Simulation summary

fcc Pd by GGA-PBEsol -> a-axis lattice constant 3.879 angstrom, calculated density 12.11 g/cm3, mean distance to the closest neighbouring atom 2.743 angstrom, average distance from Pd to its 12 nearest neighbors 2.743 angstrom; vs measured: a = 3.891 Å (fcc, powder, 298 K, X-ray diffraction), density 12.02 g/cm³ (wrought metal)
SnC (Pnnm), arsenic atom occupying a tin lattice site, with 12.5% arsenic by GGA-PBEsol -> a-axis lattice constant 5.848 angstrom, b lattice parameter 6.198 angstrom, unit-cell parameter c 3.507 angstrom, ⟨d_NN⟩ (dopant site, 3-fold coordination) 2.124 angstrom, relative change in volume per atom -1.958 %